DFT results

With HSE, we obtain for a neutral Cu interstitial in H4CoO2Br2 [C2/m] (27-atom cell) (remark: doubtful) a theoretical largest energy gap near the Fermi level of 1.176 eV.